Relaxed structures from a DFT study of an ordered monolayer of the carboxylic acid C8H8O2 (R-COOH → RCOO* + H*, R = benzyl, H* on a surface anion) on bare monoclinic HfO2(-111)

They can include metastable forms, forms that only their symmetry keeps from distorting, and reference structures, such as a clean host or a free molecule. Many lattices were held, and may come from another functional. Learned potentials proposed many of the starting structures, and made any amorphous part.

A slab (16 C, 16 H, 12 Hf and 28 O atoms), relaxed in rev-vdW-DF2 with the first 12 atoms held:
72
Lattice="6.2653 3.6776 0 -5.6051 3.6776 0 0 0 36" pbc="T T F"
O -3.946 3.174 1
O 4.985 4.093 1.448
O -1.22 4.177 1.553
Hf -2.428 2.306 1.904
O 2.559 4.306 1.949
O 1.771 1.988 2.135
Hf 3.791 2.556 2.16
Hf 0.645 3.773 2.445
Hf -5.026 3.994 2.425
O 0.221 5.776 2.943
O -0.571 2.208 3.154
O -3.358 3.061 3.492
O 3.727 2.894 4.123
O 1.032 3.838 4.505
O 0.241 0.279 4.737
Hf -0.118 5.706 5.04
O -1.386 4.099 5.234
Hf -0.279 2.255 5.307
O -2.22 1.678 5.542
Hf -3.335 3.495 5.487
Hf 2.783 3.786 5.74
O 1.798 1.822 6.073
O 1.622 5.605 6.26
O 4.49 2.893 6.594
O -0.277 2.65 7.349
O -2.987 3.475 7.685
O 2.481 3.749 7.854
Hf 1.46 1.716 8.185
O 0.202 0.134 8.354
Hf 1.934 5.691 8.438
Hf 4.482 3.182 8.61
O 0.018 5.09 8.573
Hf -1.236 3.568 8.959
O -2.373 5.363 9.239
O -2.317 1.545 9.366
O 0.509 2.62 9.765
H 3.914 5.203 10.348
O 1.654 5.913 10.567
O 5.209 3.172 10.683
H 0.531 2.541 10.774
O -1.654 3.526 11.068
C 0.603 6.288 11.221
H 3.456 2.483 12.149
C -1.165 3.065 12.187
O -0.004 2.599 12.296
H 0.595 4.84 12.703
C 0.588 5.948 12.689
C 3.742 2.848 13.138
H -2.957 3.759 13.089
H 1.566 6.225 13.106
H -2.57 2.04 13.335
C -2.142 3.067 13.348
C -0.523 6.481 13.553
H 1.729 3.378 13.651
C 2.764 3.358 13.992
H 0.199 2.274 14.624
C -1.661 3.347 14.753
C 5.397 3.219 14.854
H -3.454 4.455 15.219
H 0.829 6.833 15.199
C -0.457 2.855 15.271
C 3.096 3.814 15.27
C -2.518 4.048 15.613
C 4.415 3.717 15.71
H 2.324 4.23 15.922
C -0.119 3.067 16.608
H 4.688 4.054 16.712
H 0.823 2.668 16.994
C -2.188 4.251 16.953
C -0.983 3.76 17.458
H -2.871 4.803 17.603
H -0.718 3.919 18.506

A slab (16 C, 16 H, 12 Hf and 28 O atoms), relaxed in rev-vdW-DF2 with the first 12 atoms held:
72
Lattice="6.2653 3.6776 0 -5.6051 3.6776 0 0 0 36" pbc="T T F"
O -3.946 3.174 1
O 4.985 4.093 1.448
O -1.22 4.177 1.553
Hf -2.428 2.306 1.904
O 2.559 4.306 1.949
O 1.771 1.988 2.135
Hf 3.791 2.556 2.16
Hf 0.645 3.773 2.445
Hf -5.026 3.994 2.425
O 0.221 5.776 2.943
O -0.571 2.208 3.154
O -3.358 3.061 3.492
O 3.742 2.931 4.131
O 1.043 3.864 4.502
O 0.226 0.275 4.742
O -1.409 4.103 5.148
Hf -0.124 5.71 5.062
Hf -0.284 2.281 5.278
Hf -3.354 3.509 5.473
O -2.202 1.684 5.615
Hf 2.782 3.784 5.765
O 1.773 1.84 6.03
O 1.62 5.598 6.321
O 4.463 2.805 6.654
O -0.13 2.939 7.278
O -3.02 3.597 7.573
O 2.432 3.742 7.877
Hf 1.486 1.733 8.157
O 0.174 0.128 8.266
Hf 2.112 5.725 8.488
Hf 4.48 3.361 8.661
Hf -1.295 3.541 8.817
O -2.145 1.684 8.878
O -2.299 5.374 9.085
O 0.177 5.187 9.26
O 0.38 2.487 9.782
H 0.411 4.984 10.2
O -3.905 3.366 10.303
H 0.124 1.866 10.489
O 2.245 4.454 10.593
O 4.285 3.514 10.859
O -1.783 3.488 11.002
C -3.022 3.383 11.242
C 3.094 3.785 11.258
H 2.521 2.102 12.334
C 2.62 3.179 12.572
C -3.535 3.24 12.66
H 2.254 5.917 12.674
H 1.608 3.56 12.782
H -4.385 3.935 12.78
H -0.952 2.251 12.889
H -0.407 5.963 12.924
C -1.282 2.795 13.776
C 3.514 3.331 13.777
C -2.558 3.376 13.802
C -0.795 6.479 13.806
H 0.555 2.451 14.842
C -0.439 2.898 14.881
C 3.02 3.965 14.925
H 2.003 4.367 14.915
C -2.962 4.037 14.97
H -3.957 4.483 15.01
H 0.988 6.173 14.978
C -0.019 6.594 14.959
C -0.853 3.559 16.038
C 5.087 3.553 16.097
C -2.126 4.124 16.083
C 3.795 4.076 16.079
H -0.181 3.637 16.897
H 5.707 3.638 16.994
H 3.392 4.587 16.957
H -2.464 4.657 16.975

A slab (16 C, 16 H, 12 Hf and 28 O atoms), relaxed in rev-vdW-DF2 with the first 12 atoms held:
72
Lattice="6.2653 3.6776 0 -5.6051 3.6776 0 0 0 36" pbc="T T F"
O -3.946 3.174 1
O 4.985 4.093 1.448
O -1.22 4.177 1.553
Hf -2.428 2.306 1.904
O 2.559 4.306 1.949
O 1.771 1.988 2.135
Hf 3.791 2.556 2.16
Hf 0.645 3.773 2.445
Hf -5.026 3.994 2.425
O 0.221 5.776 2.943
O -0.571 2.208 3.154
O -3.358 3.061 3.492
O 3.736 2.907 4.125
O 1.032 3.855 4.503
O 0.227 0.264 4.736
Hf -0.122 5.708 5.054
O -1.389 4.095 5.205
Hf -0.284 2.254 5.28
Hf -3.334 3.501 5.486
O -2.216 1.677 5.576
Hf 2.78 3.777 5.749
O 1.776 1.828 6.01
O 1.641 5.606 6.279
O 4.454 2.846 6.624
O -0.248 2.671 7.323
O -2.985 3.645 7.685
O 2.414 3.663 7.859
Hf 1.43 1.733 8.134
O 0.176 0.131 8.24
Hf 1.96 5.679 8.431
Hf 4.513 3.301 8.631
O 0.014 5.067 8.687
Hf -1.237 3.443 8.956
O -2.299 1.581 9.083
O -2.449 5.426 9.461
O 0.449 2.453 9.789
H -2.417 5.273 10.436
O 1.798 6.304 10.49
O 5.234 3.231 10.68
H 0.594 2.731 10.757
O -1.528 3.753 11.086
C 0.807 6.804 11.142
O 0.351 3.279 12.232
C -0.826 3.714 12.188
H 4.169 4.749 12.158
H 0.865 1.019 12.302
C -5.147 3.684 12.511
H -4.316 3.099 12.93
H -2.592 4.371 13.165
C 4.355 4.383 13.17
H -1.191 5.405 13.346
C -1.515 4.343 13.379
C 5.595 3.81 13.502
H 2.365 4.853 13.845
C 3.343 4.455 14.127
H 0.728 3.108 14.526
C -1.288 3.832 14.783
C 0.195 7.034 14.813
H 1.154 6.581 15.082
C -0.089 3.266 15.232
C 3.56 4.007 15.432
H -3.266 4.473 15.367
C -2.328 4.02 15.706
C 4.797 3.464 15.776
H 2.764 4.084 16.177
C 0.058 2.901 16.573
H 4.977 3.099 16.79
H 0.998 2.451 16.907
C -2.18 3.66 17.044
C -0.979 3.099 17.485
H -3.006 3.815 17.743
H -0.856 2.811 18.532

A slab (8 C, 8 H, 12 Hf and 26 O atoms), relaxed in rev-vdW-DF2 with the first 12 atoms held:
54
Lattice="6.2653 3.6776 0 -5.6051 3.6776 0 0 0 36" pbc="T T F"
O -3.946 3.174 1
O 4.985 4.093 1.448
O -1.22 4.177 1.553
Hf -2.428 2.306 1.904
O 2.559 4.306 1.949
O 1.771 1.988 2.135
Hf 3.791 2.556 2.16
Hf 0.645 3.773 2.445
Hf -5.026 3.994 2.425
O 0.221 5.776 2.943
O -0.571 2.208 3.154
O -3.358 3.061 3.492
O 3.732 2.909 4.135
O 1.037 3.847 4.504
O 0.233 0.271 4.737
Hf -0.127 5.708 5.065
O -1.395 4.103 5.206
Hf -0.276 2.255 5.269
Hf -3.344 3.498 5.478
O -2.214 1.681 5.566
Hf 2.787 3.78 5.772
O 1.784 1.827 6.056
O 1.629 5.595 6.284
O 4.483 2.883 6.652
O -0.222 2.73 7.289
O -3.023 3.567 7.613
O 2.426 3.685 7.902
Hf 1.49 1.722 8.187
O 0.208 0.157 8.412
Hf 1.981 5.684 8.457
Hf 4.481 3.242 8.699
O 0.045 5.084 8.676
Hf -1.266 3.499 8.796
O -2.278 1.627 9.155
O -2.383 5.298 9.323
O 0.378 2.589 9.837
H 0.204 2.024 10.616
O 1.711 5.99 10.604
O 5.212 3.142 10.789
C 0.656 6.286 11.266
H -2.912 2.93 11.903
H -1.892 5.198 11.969
C -1.907 3.067 12.303
C -1.329 4.334 12.332
C -1.184 1.954 12.744
H 4.617 4.646 12.693
C 0.63 5.872 12.728
C -0.008 4.499 12.778
H 1.65 5.837 13.134
C 0.128 2.112 13.193
C 0.717 3.381 13.196
H 0.028 6.588 13.306
H 0.708 1.251 13.537
H 1.754 3.501 13.523

A slab (8 C, 8 H, 12 Hf and 26 O atoms), relaxed in rev-vdW-DF2 with the first 12 atoms held:
54
Lattice="6.2653 3.6776 0 -5.6051 3.6776 0 0 0 36" pbc="T T F"
O -3.946 3.174 1
O 4.985 4.093 1.448
O -1.22 4.177 1.553
Hf -2.428 2.306 1.904
O 2.559 4.306 1.949
O 1.771 1.988 2.135
Hf 3.791 2.556 2.16
Hf 0.645 3.773 2.445
Hf -5.026 3.994 2.425
O 0.221 5.776 2.943
O -0.571 2.208 3.154
O -3.358 3.061 3.492
O 3.733 2.902 4.125
O 1.033 3.855 4.503
O 0.228 0.273 4.739
Hf -0.11 5.704 5.031
O -1.388 4.099 5.207
Hf -0.287 2.26 5.313
Hf -3.339 3.506 5.49
O -2.218 1.674 5.581
Hf 2.76 3.788 5.742
O 1.781 1.823 6.043
O 1.625 5.616 6.286
O 4.475 2.854 6.6
O -0.224 2.735 7.343
O -2.983 3.581 7.654
O 2.404 3.692 7.823
Hf 1.485 1.73 8.192
O 0.218 0.13 8.389
Hf 4.501 3.237 8.541
Hf 2.036 5.681 8.458
Hf -1.259 3.54 8.942
O 0.101 5.13 8.894
O -2.221 1.509 9.042
O -2.35 5.406 9.282
O 0.441 2.55 9.826
O -4.065 2.676 10.54
H 0.731 2.636 10.753
O -1.955 3.313 11.028
C -3.095 2.858 11.35
H 3.8 3.749 12.021
H 2.647 1.586 12.211
C 2.815 3.703 12.499
C 2.161 2.476 12.612
C -3.331 2.512 12.814
C 2.218 4.877 12.974
C 0.897 2.413 13.212
H 0.369 1.458 13.29
H -2.353 2.497 13.316
H -3.92 3.325 13.267
C 0.956 4.803 13.571
C 0.302 3.579 13.697
H 0.478 5.716 13.939
H -0.679 3.541 14.173

A slab (8 C, 8 H, 12 Hf and 26 O atoms), relaxed in rev-vdW-DF2 with the first 12 atoms held:
54
Lattice="6.2653 3.6776 0 -5.6051 3.6776 0 0 0 36" pbc="T T F"
O -3.946 3.174 1
O 4.985 4.093 1.448
O -1.22 4.177 1.553
Hf -2.428 2.306 1.904
O 2.559 4.306 1.949
O 1.771 1.988 2.135
Hf 3.791 2.556 2.16
Hf 0.645 3.773 2.445
Hf -5.026 3.994 2.425
O 0.221 5.776 2.943
O -0.571 2.208 3.154
O -3.358 3.061 3.492
O 3.734 2.905 4.124
O 1.033 3.855 4.502
O 0.228 0.275 4.738
Hf -0.111 5.705 5.031
O -1.389 4.099 5.199
Hf -0.287 2.262 5.314
Hf -3.339 3.509 5.489
O -2.216 1.674 5.585
Hf 2.76 3.788 5.741
O 1.78 1.827 6.041
O 1.626 5.615 6.281
O 4.468 2.844 6.602
O -0.221 2.751 7.345
O -2.974 3.586 7.647
O 2.405 3.699 7.825
Hf 1.487 1.732 8.185
O 0.209 0.139 8.332
Hf 2.038 5.691 8.446
Hf 4.502 3.245 8.544
Hf -1.258 3.541 8.947
O 0.111 5.139 8.929
O -2.221 1.517 9.049
O -2.348 5.408 9.271
O 0.443 2.531 9.841
O -4.068 2.805 10.468
H 0.819 2.766 10.709
O -1.958 3.361 11.047
C -3.153 3.041 11.329
H 0.369 5.283 12.208
C -3.565 2.934 12.786
C 1.062 4.676 12.798
H -0.29 3.005 12.909
H -4.434 3.6 12.909
C 0.694 3.388 13.194
C 2.312 5.2 13.163
H -2.747 3.301 13.421
C 3.196 4.399 13.895
C 1.571 2.612 13.957
H 4.175 4.798 14.177
H 1.269 1.622 14.302
C 2.83 3.111 14.293
H 3.524 2.505 14.879
